Computed values

[PBE+D3(BJ)] NbMoWS6 in P1, #1: excess enthalpy over a mechanical mixture of Cm NbW2S6 and Cm NbMo2S6 = -0.866 meV per atom